DFT results

Within r²SCAN, Cl on S's site next to P on S's site in 2H-MoS2 (space group P63/mmc) (2H polytype, at the measured lattice, charge 0, atom: Mo with 4 S at 2.39 to 2.40 Å, 1 P at 2.43 Å and 1 Cl at 2.46 Å, 2.4 Å from the defect) is found to have a Bader charge of Mo (ground state) of 1.15 e and a change in the Bader charge of Mo (from the perfect crystal) of -0.09 e.